Computed values

A full inhibitor layer of CF3C2H4SH (bound by CF3C2H4SH + OH* → C3H4SF3* + H2O) on a-Al2O3 with a surface OH coverage of 7.2 per nm² (grafting density 2.7 molecules/nm², 1.11 nm² simulation cell) was studied in r2SCAN+rVV10 (remark: one patch of a glass that a learned potential made; the full layer is unfavourable at 200 °C and 100 Pa; the slab has a lower form), where its largest pinhole diameter after desorption of the least strongly bound molecule equals 4.8 Å, its van der Waals surface coverage equals 0.76, its largest pinhole diameter equals 3.6 Å and its mean top-atom height of the adsorbed molecules above the surface equals 3.8 Å.
Within scalar-relativistic PBE0, an isolated neutral O–Cr atom pair (lowest electronic state found, relative to the separated-atom limit) (remark: not checked against measurements) is found to have a pair potential V(r) at r = 0.125 Å of 9509.7 eV, a pair potential V(r) at r = 0.15 Å of 6928.8 eV, a pair potential V(r) at r = 0.2 Å of 3973.2 eV, a pair potential V(r) at r = 0.25 Å of 2458.2 eV, a pair potential V(r) at r = 0.3 Å of 1623.7 eV and a pair potential V(r) at r = 0.35 Å of 1132.1 eV.
the gas-phase ion-pair formation e⁻ + IrCp(CO)(PF3) → Ir(CO)(PF3)⁺ + Cp⁻ + e⁻ was studied in r2SCAN-D4//ωB97X-D3(BJ) (remark: not checked against measurements), where its thermodynamic threshold (T = 0 K) equals 10.63 eV.
Within rev-vdW-DF2, Ni(CO)3 adsorbed on Al/Ni-terminated NiAl(110) is found to have a sum of net atomic Bader charges over the adsorbate of -0.77 e, a ΔWF on adsorption, 0.94 nm² per adsorbate of 0.40 eV and a harmonic ν_max of the adsorbate of 2045 cm-1.
Phosphorus replacing oxygen in monoclinic InGaZnO4 (space group P2/m, No. 10) (no cation disorder, O site with first shell of 2 Ga + 2 Zn at mean distance 2.03 Å, net spin moment 1 μB in charge state +2 and 0 μB in charge state +1) was studied in DFT-r2SCAN (remark: one charge is never the lowest (negative U); such barriers missed their lab check, and real ones can be far lower), where its height of the crossing point above the initial-state minimum in the configuration coordinate diagram, electron capture at q = +2 equals 0.06 eV, its electron capture barrier from Marcus theory (initial charge state +2) equals 0.09 eV, its ΔEb for hole capture, q = +1 (classical, from potential energy curves along the configuration coordinate) equals 0.04 eV and its Marcus barrier for hole capture in charge state +1 equals 0.05 eV.
Ru(C2H5)(CO)2* → Ru(C2H5)(CO)* + CO* on Ru(10-11) was studied in optB88-vdW//rev-vdW-DF2 (remark: the same calculation in rev-vdW-DF2 missed its lab check), where its Ea from the adsorbed reactant equals 0.07 eV.
A Si atom (bonded to 2 Si at 2.33 to 2.39 Å and 2 Ge at 2.39 to 2.40 Å; 3.1 Å into the Si0.75Ge0.25 from the Si0.75Ge0.25/SiO2 interface at the channel's lower face) in a stack of HfO2/SiO2 on Si0.75Ge0.25(001) strained to Si was studied in PBEsol ΔSCF on HSE06 geometries (remark: atoms' shifts narrowly missed their lab check; one small model of the interface; the alloy is an ordered stand-in; the frozen core made Si's shifts 12% too large in test molecules), where its Si 2p core-level shift with respect to the mean binding energy in the Si0.75Ge0.25 interior equals 0.06 eV, its initial-state Si 2p binding-energy shift with respect to the average line position in the Si0.75Ge0.25 interior equals 0.06 eV and its final-state term of ΔEB(Si 2p) relative to the mean line in the Si0.75Ge0.25 interior equals 0.00 eV.
Within r2SCAN + harmonic transition-state theory, phosphorus hopping between interstitial positions in tetragonal CuAl2 (space group I4/mcm, No. 140) (∥ [001], fastest axis) (remark: not checked against measurements; most of the impurity would be trapped at vacancies, so a measured diffusivity would be lower) is found to have a log10 diffusivity (m²/s, T = 100 °C) of -12.8, a log10 diffusivity (m²/s, T = 400 °C) of -10.1, a log10 diffusivity (m²/s, T = 800 °C) of -8.8, an activation energy for diffusion from the Arrhenius slope at 400 °C of 0.45 eV and a log₁₀ of the diffusivity prefactor in m²/s at 400 °C of -6.7.
Within ωB97X-D3(BJ), gaseous TiCl3(NHtBu)⁺ (doublet, cation of: (tert-butylamido)trichlorotitanium) (remark: the ion is at best metastable) is found to have a vibrational zero-point energy of 3.876 eV.
An O atom (bonded to Mo, and to 2 Cu of the surface) of intact adsorbed MoO2Cl2 on pristine copper (111) substrate (adsorbate coverage of 1.14 per nm²) was studied in r2SCAN ΔSCF on r2SCAN+rVV10 geometries (remark: not checked against measurements; partly dissociated, with a bond stretched by over 18%; at best metastable, as a reacted form is lower), where its O 1s core-level shift (CLS) from O bound to Mo in gas-phase MoO2Cl2 after conversion to the vacuum scale by adding the adsorbate-free surface's work function equals -3.36 eV, its O 1s binding-energy shift excluding final-state relaxation, relative to O bound to Mo in gaseous MoO2Cl2 and aligned to the vacuum level by adding the adsorbate-free work function equals -0.18 eV and its final-state term of ΔBE(O 1s) vs. O bonded to Mo in gas-phase MoO2Cl2, after adding the work function Φ of the adsorbate-free surface equals -3.18 eV.
the aqueous cleavage of the Ga-O bond of Ga(OH)2(H2O)-OZn(OH)(H2O)2 (a cluster model of an oxide of In, Ga, Zn or Sn, such as IGZO or ITO) by oxalic acid (3 extra explicit H2O, [etchant] = 1 M, incoming ligand coordinates to the metal first) was studied in ωB97M-V/C-PCM//B3LYP-D4 (remark: this method missed its lab check; the vibrations don't confirm a saddle; includes the metal's uptake of water; the metal may hold too few waters; forms with a further bridge, which can be much lower, were left out), where its ΔG‡(TS1) vs. separated reactants (Ga–O formation, 25 °C) equals 4.3 kJ/mol.
An O atom (bonded to 1 In, 1 Ga and 1 Zn; 2.92 Å from the defect) at an O vacancy holding one H (charge +1; as H on metal; the missing O was bonded to 3 In and 1 Zn; nearest metals Zn at 1.8 Å, In at 2.2 Å, In at 2.4 Å, In at 2.6 Å and In at 3.2 Å) in amorphous oxide with a metal composition of In:Ga:Zn = 2:1:2 was studied in DFT-r2SCAN (remark: not checked against measurements; a learned potential made the glass; without the cell's charged background, about 0.2 eV higher per unit of positive charge; with the core hole its sign may differ), where its O 1s binding energy shift in the initial-state approximation, relative to the O mean in the pristine film equals 0.01 eV and its initial-state ΔBE(O 1s) vs. the same atom without the defect equals 0.07 eV.
Within r2SCAN+rVV10, Hf0.5Zr0.5O2 (polar orthorhombic Pca2₁) doped with Ba on 3.12% of the cation sublattice and charge-balanced by vacancies on 1.56% of O sites ((111) film, +1% biaxial strain, one Zr16Hf15BaO63 SQS) is found to have an average Z*_Born(Ba) of 2.84 e, an average Z*_Born(Hf) of 5.24 e, an average Z*_Born(Zr) of 5.30 e and an average Z*_Born(O) of -2.64 e.
A C atom (bonded to H, 2 C and Y; C-C 1.41 Å, C-Y 2.72 Å; one of 6 alike) of gaseous tris(methylcyclopentadienyl)yttrium (Y(MeCp)3) (free molecule) was studied in r2SCAN+rVV10, where its length of the C–H bond equals 1.08 Å.
The reaction In* + 3 F* + CO(g) → In vacancy + InF3(CO)(g) at a top In atom (originally bonded to 3 O and 3 F) on fluorinated (111)-oriented slab of bixbyite In2O3 with 3.4 × 10¹⁴ fluorine atoms per cm² (1.78 nm^2 surface supercell) was studied in HSE06-D3(BJ)//r2SCAN+rVV10 (remark: not checked against measurements), where its overall reaction energy, normalized per atom removed equals 5.67 eV.
The etch step CH3Cl(g) → CH3 (on 1 O) + Cl (on 1 Sn) (CH3Cl breaking its C-Cl bond) on adsorbate-free rutile SnO2(110) (supercell cross-section 1.29 nm²) was studied in r2SCAN+rVV10 (remark: not checked against measurements; sensitive to the slab's thickness), where its energy barrier from the adsorbed reactants to the transition state equals 1.11 eV, its transition-state energy relative to the separated reactants equals 0.09 eV and its reverse barrier equals 2.29 eV.
The band of the antisymmetric N-H stretch of weakly hydrogen-bonded NH2 bonded to Ga (the lower in wavenumber of 2 such; 3 modes per cell) on GaN(0001) with three NH2 and one NH3 per four surface Ga atoms (one adsorbate on each) (supercell cross-section 1.0 nm²) was studied in r2SCAN+rVV10 (remark: not checked against measurements; the slab has an unscreened polarization field), where its IR intensity per cell from the dynamic dipole normal to the surface equals 0.0 km/mol.
the CH3CCHC(C)O/Mo(321) adsorption system was studied in rev-vdW-DF2, where its sum of net atomic Bader charges over the adsorbate equals -2.26 e, its ΔWF on adsorption, 1.11 nm² per adsorbate equals -0.28 eV and its harmonic ν_max of the adsorbate equals 3002 cm-1.
Within PBE0-D3(BJ)//ωB97X-D3(BJ), the ionizing electron–molecule collision e + Ru(C2H4) → C2H4 + Ru⁺ + 2e in the gas phase (remark: not checked against measurements; an atom's spin-orbit lowering may be too small) is found to have a thermodynamic threshold (T = 0 K) of 8.86 eV.
The reaction N-H* + SiH(NMe2)3 → N-Si(NMe2)3* + H2 (SiH(NMe2)3 = tris(dimethylamino)silane) on a-Si3N4 with an areal density of 4.3 per nm² for NH2 and 4.3 per nm² for NH (surface cell area 1.16 nm², p = 10 Pa) was studied in transition-state theory on r2SCAN+rVV10 (remark: this method missed its lab check on sticking probabilities; its edge-sharing tetrahedra may be unusually reactive; one patch of a glass that a learned potential made; the adsorbed and transition states count from slightly different forms of the surface; the slab has a lower form; with estimated vibrations), where its lg(r_net / s⁻¹) per site, competing pathways excluded, T = 150 °C equals -14.4, its lg(r_net / s⁻¹) per site, competing pathways excluded, T = 250 °C equals -12.2, its lg(r_net / s⁻¹) per site, competing pathways excluded, T = 350 °C equals -10.6 and its lg(r_net / s⁻¹) per site, competing pathways excluded, T = 450 °C equals -9.5.
Within optB88-vdW//rev-vdW-DF2, HBr* dissociation to Br* and H* on the W(110) surface (remark: the same calculation in rev-vdW-DF2 missed its lab check; the saddle is mainly another motion than the bond's breaking) is found to have an Ea from the adsorbed reactant of 0.07 eV and a transition-state energy referenced to the vapour-phase reactant of -0.39 eV.
One Xe atom in organosilicate glass (SiCOH) with CH3/Si = 1/3 (Si30C10O55H30 model) (static geometry at the minimum-energy site of one simulation cell, centre 2.61 Å from the closest atom of the guest-free glass, closest contact Xe···H = 2.98 Å) was studied in r2SCAN+rVV10 (remark: the glass is a bond-switching model), where its Bader charge on Xe equals 0.03 e, its Δr_max of the host atoms equals 0.45 Å and its glass strain energy equals 0.04 eV.
Within HSE06 ΔSCF on r2SCAN geometries, an O atom (neighbours Ga at 1.82 Å (which has 4 O), Ga at 1.87 Å (5 O), Ga at 2.10 Å (5 O); 2.42 Å from the defect) at an O vacancy holding one H (charge -1; as H on metal; the missing O was bonded to 4 Ga; nearest metals Ga at 1.7 Å, Ga at 2.0 Å, Ga at 2.2 Å, Ga at 2.2 Å and Ga at 3.3 Å) in amorphous In-Ga-O with In:Ga = 1:2 (remark: not checked against measurements; a learned potential made the glass; it may ionize in a larger cell; metals trap two of the electrons, and in HSE06 such forms are almost never as stable as charge +1; without the cell's charged background, about 0.2 eV higher per unit of positive charge) is found to have an O 1s chemical shift in binding energy, referenced to the average of all O sites in the defect-free film of 0.05 eV.
a shorted capacitor of wurtzite Zn0.67Mg0.33O (0001) between Al(111) electrodes (8 cation planes thick, ordered alloy with zigzag chains of the rarer cation, fcc Al strained to fit the film, single domain) was studied in PBEsol on r2SCAN+rVV10 geometries (remark: not checked against measurements; an electrode reconstructed; an interface reacted; carriers spilled into the film in r2SCAN+rVV10, so barriers and fields reflect a pinned band edge, not the interface), where its through-thickness electric field in the film (positive along P, negative against it) equals -0.3 MV/cm.
Within scalar-relativistic PBE0, an isolated neutral Co–Os atom pair (lowest-energy state found, classical scattering from the repulsive branch, as a function of c.m. collision energy) (remark: not checked against measurements) is found to have a transport cross section at 100 eV of 3.96 Å², a transport cross section at 300 eV of 2.65 Å², a transport cross section at 1000 eV of 1.56 Å² and a transport cross section at 3000 eV of 0.881 Å².
the dissociative (e,2e) ionization of gas-phase SbH2(NH2) to NH2⁺ and neutral SbH2 was studied in B2GP-PLYP-D3(BJ)//ωB97X-D3(BJ) (remark: not checked against measurements), where its thermodynamic threshold (T = 0 K) equals 13.59 eV.
Germanium replacing aluminum in cubic Al3Sc (space group Pm-3m, No. 221) was studied in LAK + defect scattering theory (remark: not checked against measurements), where its residual resistivity increase per at.% of defects, dilute limit equals 1.45 μΩ cm per at.%.
O vacancy with added N near the amorphous Al2O3/amorphous In3GaZn2O8 interface (depth in a-Al2O3 = 0.4 Å, relative to interface 1) was studied in DFT-HSE06 (remark: one site in one model; shallow levels aren't counted), where its equilibrium charge state for EF = E_VBM of a-In3GaZn2O8 equals 2 e and its equilibrium defect charge in the n-type limit, EF = EC of amorphous In3GaZn2O8 equals -1 e.
a free-standing (100) film of 6 cation layers cut from β (C2/m) Ga2O3 (indexed on a 12.2 × 3.0 × 5.8 Å cell, 2×1 cell, with 1 × (O added as a peroxide) on each face per 35 Å² cell) was studied in r2SCAN+rVV10 (remark: not checked against measurements; the k-mesh can miss a band edge), where its energy from the valence band maximum to the vacuum level (average of both surfaces) equals 6.98 eV, its mean of the top- and bottom-surface EAs equals 4.83 eV and its calculated band gap (counting any surface states) equals 2.14 eV.
Within PBEsol ΔSCF on r2SCAN+rVV10 geometries, a C atom (bonded to 2 H and 2 C; the higher in binding energy of 2 such) of intact adsorbed BuSH on dehydrated a-SiO2 surface carrying free OH groups (1.4 per nm²) alongside strained, exposed Si atoms (adsorbate coverage of 0.69 per nm²) (remark: not checked against measurements; one small patch, and a learned potential made the glass; the surface is metastable, as it has a lower form) is found to have a core-level C 1s binding-energy shift (relative to C bonded to 2 H and 2 C in gaseous BuSH, 1.52 and 1.53 Å from its heavy neighbours) of 0.49 eV.
2H-MoSe2 (P63/mmc) with Re on 12.5% of the Mo sites (2.0×10²¹ cm⁻³) (bulk layered crystal, periodic array of neutral dopants, at the undoped r2SCAN+rVV10 lattice, no spin-orbit coupling) was studied in LAK on r2SCAN+rVV10 geometries (remark: the same calculation in HSE06 missed its lab check), where its calculated doped-minus-undoped band gap difference using the host-like band edges equals -0.006 eV.
HCl adsorbed on Ge(100)-(2×1), with one Cl on each dimer atom (coverage 0.78 per nm², intact) was studied in RPBE-D3//r2SCAN+rVV10 (remark: not checked against measurements), where its adsorption energy (negative if bound) equals -0.14 eV.